{"formula": "Bi2Te2Se(0001) with a tetragonal ZrO2(101) overlayer", "xc": "r2SCAN+rVV10", "work of separation [J/m^2]": 0.37, "d_min (film–substrate) [angstrom]": 2.99, "interface dipole Δ [eV]": 0.15}
{"formula": "W(110) on BeO(11−20)", "xc": "r2SCAN+rVV10 with HSE06 band edges", "n-type SBH [eV]": 5.01}
{"formula": "GaSb(100) with a KMgF3(100) overlayer", "xc": "r2SCAN+rVV10", "work of separation [J/m^2]": 0.30, "d_min (film–substrate) [angstrom]": 2.15, "interface dipole Δ [eV]": -0.91}
{"formula": "InP/Zn0.1875Cd0.3125Mg0.5Se on InP(110)", "xc": "HSE06+SOC", "remark": "this method failed a lab check: barrier for electrons", "conduction-band edge of Zn0.1875Cd0.3125Mg0.5Se above that of InP [eV]": 0.283}